| Compound | System | Theory | Remark | Hf 4f core-electron binding energy shift ΔCEBE referenced to defect-free bulk (initial-state model, mean of 4 atoms at a distance of 3.6 Å from the defect centre) [eV] |
|---|---|---|---|---|
| zircon-type HfSiO4 | Sb_Hf, q = -1 | r2SCAN | such values missed their lab check, which had only other elements | -0.36 |